First-principles data

| formula | space group | case | method | remark | highest phonon wavenumber at q = 0 (without LO–TO splitting) [cm⁻¹] |
|---|---|---|---|---|---|
| rhombohedral Ag$_{2}$Cl$_{6}$Zr | R$\bar{3}$, rhombohedral | biaxial ε$_{∥}$ = -2%, (0001) plane | HSE06+D3(BJ) | without LO-TO splitting | 338 |
| TiHf2CN2 | I4mm | - | PBEsol | without LO-TO splitting | 619 |
| orthorhombic ordered Sn$_{0.5}$Si$_{0.5}$O$_{2}$ | Cmmm, orthorhombic | under an applied pressure of 15 GPa | PBEsol | without LO-TO splitting | 901 |
| 1T-HfSe2 | P-3m1 | - | PET-MAD-S 1.6+D3(BJ) (machine-learned potential) | without LO-TO splitting | 229 |
| monoclinic CdPSb | C2, monoclinic | +1.5% [100] uniaxial strain, lateral dimensions fixed | MACE-MPA-0 (machine-learned potential) | without LO-TO splitting | 351 |
| tetragonal IrLaSi | P4/nmm, tetragonal | - | PBEsol | without LO-TO splitting | 368 |
| tetragonal Al$_{4}$BiNP$_{2}$ | P$\bar{4}$m2, tetragonal | - | PBEsol | without LO-TO splitting | 470 |
| orthorhombic CdMgO$_{4}$Zn$_{2}$ | Amm2, orthorhombic | - | PBEsol | without LO-TO splitting | 572 |